Crystal & Space group & Functional & Result \\
\hline
Ti$_{5}$Ta & Cm & r2SCAN & largest spin magnetic moment in an atom-centered sphere 0.46 μB \\
Sr$_{3}$MnAs$_{3}$ & Pnma & HSE06 & calculated energy band gap 0.00 eV \\
Rb$_{2}$CoI$_{5}$ & I4mm & HSE06 & max. abs. magnetic moment per Co atom (within atomic spheres) 2.43 μB \\
weberite-type Na$_{2}$MgInF$_{7}$ & - & r2SCAN + spin-orbit coupling & r2SCAN+SOC band gap 5.98 eV \\
Ti$_{3}$Mn$_{2}$Pd & P4/mmm & r2SCAN & bulk elastic modulus 186 GPa \\
Ag3MnF8 & C222 & r2SCAN+U & E$_{form}$ -1.77 eV per atom \\
Pd$_{2}$Au$_{6}$Ga & P$\bar{1}$ & r2SCAN & magnitude of the Ga quadrupole coupling constant 27.0 MHz; highest nuclear quadrupole resonance frequency of gallium 13.9 MHz \\
Ti$_{2}$NbZnC & P4/mmm & r2SCAN & E$_{form}$ -0.44 eV per atom \\
BaLaPd$_{10}$ & Pmmm & r2SCAN & resistivity–mean free path product along the worst axis 21.3 ×10⁻¹⁶ Ω m² \\
Cs$_{2}$SrCaI$_{6}$ & Fm$\bar{3}$m & r2SCAN+rVV10 & E$_{form}$ -1.84 eV per atom \\
CaMn3O5 & P21/m & r2SCAN+U & shear modulus 64.9 GPa; Young's modulus 168 GPa; Poisson's ratio 0.29; density ρ 4.78 g/cm^3; bulk modulus under hydrostatic loading 132 GPa; universal elastic anisotropy index 0.32 \\
Y$_{2}$Pd$_{3}$ZnAl$_{4}$ & P$\bar{4}$m2 & r2SCAN & reflectance at 450 nm 40 %; reflectance at 550 nm 62 %; reflectance at 633 nm 71 %; reflectance at 650 nm 72 % \\
Ta3Nb8 & C2/m & r2SCAN & 5d-projected electron count per Ta site in the occupied bands 3.9; DOS-weighted average of E − E$_{F}$ over occupied Ta 5d states -1.67 eV; 4d-projected electron count per Nb site in the occupied bands 4.3; DOS-weighted average of E − E$_{F}$ over occupied Nb 4d states -1.65 eV \\
CaRu4Sn6 & I-42m & r2SCAN & bare plasma frequency ω$_{pl}$ 1.01 eV; root-mean-square Fermi velocity 1.25 ×10⁵ m/s; ρλ 71.0 ×10⁻¹⁶ Ω m²; lowest plasma frequency ω$_{p}$ 0.93 eV; largest principal plasma frequency 1.17 eV; product of resistivity and electron mean free path along the most favourable axis 50.8 ×10⁻¹⁶ Ω m² \\
silica (SiO$_{2}$) & P2/c & r2SCAN & mean Bader effective charge Q$_{B}$ of Si 3.37 e; mean Bader effective charge Q$_{B}$ of O -1.69 e \\
Ho$_{2}$O$_{2}$Se & P$\bar{3}$m1 & r2SCAN & effective mass of electrons 0.63 m0 \\